Simulation summary

According to r²SCAN + harmonic transition-state theory, a regular Si-Si bond near the interface of SiO2 on relaxed Si0.25Ge0.75(001) (0.7 Å into the Si0.25Ge0.75 from interface 2, total charge 0, reaction: Si-Si + H2O → Si-OH + H-Si) (remark: one path at one site in one model; the bonds that change differ from those named; the reactants have a lower arrangement; only H's modes are counted; no tunnelling; not checked against measurements) has a deuterium kinetic isotope effect (k_H/k_D) on the forward rate constant at 125 °C of 5.0 and a deuterium kinetic isotope effect (k_H/k_D) on the forward rate constant at 400 °C of 2.7.
According to r²SCAN + harmonic transition-state theory, an N DB with two Si back bonds near the Si3N4/(001) Si interface (3.0 Å into the amorphous Si3N4 from interface 1, total charge 0, reaction: N-H + H′2 → N-H′ + HH′) (remark: one path at one site in one model; only H's modes are counted; no tunnelling; not checked against measurements) has a deuterium kinetic isotope effect (k_H/k_D) on the forward rate constant at 125 °C of 2.4 and a deuterium kinetic isotope effect (k_H/k_D) on the forward rate constant at 400 °C of 2.3.
According to r²SCAN + harmonic transition-state theory, an As dangling bond backed by two Ga and one As, near the Al2O3/As-terminated GaAs(001) interface (1.6 Å into the GaAs from interface 2, the lower As-terminated (001) face of GaAs against Al2O3, total charge +1, reaction: As-H + H in a bond of the channel → bare As + H2) (remark: one path at one site in one model; a route with other bond changes is lower; the bonds that change differ from those named; an end point may not be fully relaxed; only H's modes are counted, with one too many at the saddle; no tunnelling; not checked against measurements) has a deuterium kinetic isotope effect (k_H/k_D) on the forward rate constant at 125 °C of 1.8 and a deuterium kinetic isotope effect (k_H/k_D) on the forward rate constant at 400 °C of 1.3.